Simulation summary

Crystal  Case  Theory  Remark  Result
gas-phase reaction TaF4I → TaF3I + F  -  ωB97M(2)//PBE0-D3(BJ)  -  bond dissociation enthalpy at 298 K 564.6 kJ/mol
Si2Cl6 on the mixed silicon/titanium-terminated Ti5Si3 (0001) surface  -  optB88-vdW//rev-vdW-DF2  the same calculation in rev-vdW-DF2 missed its lab check on binding energies; the program warned about an electronic state; some starts fell apart, so it may be short-lived  harmonic free energy of adsorption at 10 Pa (200 °C) 0.12 eV; harmonic free energy of adsorption at 10 Pa (300 °C) 0.38 eV; harmonic free energy of adsorption at 10 Pa (400 °C) 0.64 eV
amorphous InGaO_x (In/Ga = 1/1)  O atom (bonded to 3 In and 1 Ga at 1.84 to 2.36 Å), pristine structure from quench run 2  LAK on r2SCAN geometries  such values missed their lab check; a learned potential made the glass  quadrupole coupling C_Q of ¹⁷O 2.56 MHz
reaction Mo(EtCp)* → Mo(cyclo[C(CH2CH2)CHCHCHCH])* + H* on Mo(110)  -  rev-vdW-DF2  this method puts whole depositions too far uphill  reaction energy (each species adsorbed separately) -0.45 eV
Ru(EtCp)2 adsorbed on W(110), with half a layer of O in threefold hollows (2×1)  adsorbed as the whole molecule, 0.88 per square nanometre  r2SCAN+rVV10  -  net Bader charge on the adsorbate 0.08 e; work function change on adsorption -0.74 eV
aqueous cleavage of the Si-C bond of Si(OH)3-CH2NH2 (a cluster model of a low-k film, as made or after a plasma) by HF2⁻  associative attack at 1 molar etchant, with 3 more water molecules included explicitly  ωB97M-V/SMD//B3LYP-D4  this method missed its lab check  Gibbs energy of the reactant complex relative to the separated reactants (25 °C) -18.4 kJ/mol; Gibbs energy of the first transition state relative to the separated reactants (Si-F forms, 25 °C) 6.3 kJ/mol; Gibbs energy of the intermediate relative to the separated reactants (adduct, 25 °C) -8.3 kJ/mol; Gibbs energy of the second transition state relative to the separated reactants (Si-C breaks and H transfer, 25 °C) 86.3 kJ/mol; Gibbs energy of the product complex relative to the separated reactants (25 °C) -121.2 kJ/mol
AlN (wurtzite), Y content 8.33% of cation sites  σ = 0, single SQS configuration, Al44Y4N48  DFT (r2SCAN)  the same calculation in r2SCAN+rVV10 missed its lab check  electromechanical coupling kt² 8.4 %
amorphous indium gallium zinc oxide with an atomic ratio of In:Ga:Zn = 3:1:1  In atom (bonded to 5 O at 2.02 to 2.55 Å), pristine structure from quench run 1  LAK on r2SCAN geometries  such values missed their lab check, which had only other elements; a learned potential made the glass; the sign means little, as η is near 1  quadrupole coupling C_Q of ¹¹⁵In -318 MHz